Simulation summary

Calculations on a slab cut parallel to the (100) plane of Ni4Pt2Co3 (approximately 11 Å thick, indexed in the ordered unit cell, with Fe on the outermost Ni sites) with PBEsol yield a net spin moment of 1.2 μB/atom.

With r²SCAN, we obtain for a slab cut parallel to the (001) plane of MnO2 (about 10 Å thick, with sulfur in place of the outermost oxygen) a net spin moment of 1.0 μB/atom.

Calculations on tetragonal SnCrCu2S4 (P-42m, No. 111) with r²SCAN yield a net spin moment of 0.5 μB/atom.

With r²SCAN, we obtain for a (100) slab of orthorhombic KH2MnPO5 (Pmn2_1, No. 31) (d_slab = 8.5 Å) (remark: not the ground state) a net spin moment of 0.5 μB/atom.

Calculations on a slab cut parallel to the (110) plane of ZnIr4Fe (about 8 Å thick, with manganese in place of the outermost iron) with PBEsol yield a net spin moment of 0.4 μB/atom.

Calculations on a (110) slab of cubic IrMn2Si (F-43m, No. 216) (d_slab = 8.1 Å) with PBEsol (remark: doubtful) yield a net spin moment of 1.0 μB/atom.

With HSE06, we obtain for Mn2Co4ZnIn (P4/mmm) a net spin moment of 1.8 μB/atom.

With HSE06, we obtain for a (101) slab of tetragonal Ga4Mn2Y (I4/mmm, No. 139) (d_slab = 8.0 Å) a net spin moment of 1.1 μB/atom.

With N12, we obtain for tetragonal MnPt3La2Si4 (P-4m2, No. 115) a net spin moment of 0.3 μB/atom.

Calculations on a (11-20) slab of hexagonal Cu2NiCo (P-6m2, No. 187) (d_slab = 4.9 Å) with PBEsol yield a net spin moment of 0.5 μB/atom.

With HSE06, we obtain for a (001) slab of perovskite VScO3 (d_slab = 7.5 Å) a net spin moment of 0.4 μB/atom.

With HSE06, we obtain for orthorhombic Zn6Ni5Mn (Immm, No. 71) a net spin moment of 0.3 μB/atom.

With HISS, we obtain for cubic Co3Fe (Pm-3m, No. 221) a net spin moment of 2.2 μB/atom.

With PBEsol, we obtain for a (111) slab of cubic Tl3Tb (Pm-3m, No. 221) (d_slab = 5.4 Å) (remark: not the ground state) a net spin moment of 1.4 μB/atom.

Calculations on a (100) slab of tetragonal FeLaBaO4 (I4mm, No. 107) (d_slab = 7.5 Å) with HSE06 yield a net spin moment of 0.7 μB/atom.

With PBEsol+SOC, we obtain for a slab cut parallel to the (100) plane of TaSiP (approximately 8 Å thick, indexed in the ordered unit cell, with V on the outermost Ta sites) a net spin moment of 0.1 μB/atom.

Calculations on tetragonal PaCl4 (I4_1/amd, No. 141) with PBEsol yield a net spin moment of 0.2 μB/atom.

Calculations on Ca2MgCo2 (C2/m) with HSE06 yield a net spin moment of 0.6 μB/atom.

Calculations on a (110) slab of orthorhombic NiPt3 (Pmmm, No. 47) (d_slab = 8.8 Å) with r²SCAN yield a net spin moment of 0.5 μB/atom.

Calculations on Co10MoWSi8 (I4/mmm) with r²SCAN yield a net spin moment of 0.4 μB/atom.

Calculations on a two-dimensional crystal of alpha-TiCl3 (1L) with r²SCAN+D3(BJ) yield a net spin moment of 0.2 μB/atom.

With r²SCAN+rVV10, we obtain for FePt2Ni2 (R3m) a net spin moment of 1.0 μB/atom.

With PBEsol, we obtain for a two-dimensional crystal of ordered HfVS2Te0.5Se1.5 a net spin moment of 0.2 μB/atom.

With r²SCAN, we obtain for the (100) surface of HfFe4Ge2 (P42/mnm) (10.4 Å film) a net spin moment of 1.5 μB/atom.